First-principles data

Calculations on AlZr6As2(10-10) (space group P-62m) (12.7 Å film) with HISS yield a computed band gap of 0.00 eV.
With HSE06+D3, we obtain for Sc4TeSe3Cl4 (space group Fmm2) a computed band gap of 1.90 eV.
Calculations on Zr3Hf2C2N3(110) (space group I4/mmm) (9.2 Å film) with HSE12s yield a computed band gap of 0.00 eV.
With rev-vdW-DF2, we obtain for PtSn2NbTe2Se6 (space group P-1) a computed band gap of 0.00 eV.
With HSE06, we obtain for Ba2C2Br (space group C2/c) a computed band gap of 0.00 eV.
Calculations on SnLa2O5(010) (space group Pbam) (9.7 Å film) with GGA-PBEsol yield a computed band gap of 2.32 eV.
With HSE06, we obtain for Na2AgAsS4 (space group Pmn21) a computed band gap of 2.71 eV.
With HSEsol, we obtain for Au2Rb2SeTe(010) (space group Amm2) (7.0 Å film) (remark: doubtful: the cells may differ in a second way, such as a distortion that only some of them made, so their differences needn't come from the stated change) a computed band gap of 2.54 eV.
With r2SCAN+SOC, we obtain for GaMg2Ge(010) (space group P21/m) (7.9 Å film) a computed band gap of 0.00 eV.
With BEEF-vdW, we obtain for Pt5Co3(110) (space group P4/mmm) (9.5 Å film) a computed band gap of 0.00 eV.
With GGA-PBEsol, we obtain for Mn3B2 (space group P4/mbm) a computed band gap of 0.00 eV.
With GGA-PBEsol, we obtain for Pd4HfSc3(11-20) (space group R-3m) (9.3 Å film) a computed band gap of 0.00 eV.
Calculations on InCu3 (space group I4/mmm) with LDA yield a computed band gap of 0.00 eV.
With HISS, we obtain for a slab cut parallel to the (110) plane of CuSc2Y (about 8 Å thick (on the ordered crystal's own axes), with Hf for the outermost Sc) a computed band gap of 0.00 eV.
With HSE06, we obtain for MgTe(100) (space group P42/mnm) (7.8 Å film) a computed band gap of 3.58 eV. Experimentally, bulk MgTe (phase not stated) has a band gap of 3.6 eV.
With GGA-PBEsol, we obtain for VCuK2S4(100) (space group Fddd) (6.7 Å film) a computed band gap of 0.00 eV.
With HSE06, we obtain for AuPtRhTi (space group I-4m2) a computed band gap of 0.00 eV.
Calculations on ordered Hf0.8Ti0.2C(100) (space group I4/m) (14.4 Å film) with HSE06 yield a computed band gap of 0.00 eV.
With TASK, we obtain for the (100) surface of GaAl4PSb4 (space group Imm2) (4.3 Å film) a computed band gap of 2.35 eV.
Calculations on a slab cut parallel to the (100) plane of Cu2Ba2O3 (about 13 Å thick (on the ordered crystal's own axes), with Sr for the outermost Ba) with HSE06 yield a computed band gap of 3.17 eV.
With HSE06, we obtain for Rb4OBr2(100) (space group I4/mmm) (13.5 Å film) a computed band gap of 1.60 eV.
With HSE06, we obtain for GaAl5Cu4Sc2 (space group Cmmm) a computed band gap of 0.00 eV.
Calculations on the (010) surface of LiSbS (space group P21/m) (10.9 Å film) with HSEsol (remark: doubtful: the cells may differ in a second way, such as a distortion that only some of them made, so their differences needn't come from the stated change) yield a computed band gap of 0.00 eV.
With GW (G0W0@PBE), we obtain for Sn2As2STe4 (space group C2/m) a computed band gap of 0.25 eV.